orthorhombic terbium iron carbide Tb2FeC4 (space group Ibam); r2SCAN meta-GGA; volume: 13.0 A^3/atom
BiCuTe2 (space group Pnma); r2SCAN+rVV10; volume: 29.7 A^3/atom